Simulation summary

formula; symmetry; case; method; remark; surface formation energy [J m-2]
BaCaAsF(1 0 1) surface; P4/nmm, #129; 8.4 Å film; DFT-r2SCAN; doubtful: the cells may differ in a second way, such as a distortion that only some of them made, so their differences needn't come from the stated change; 0.45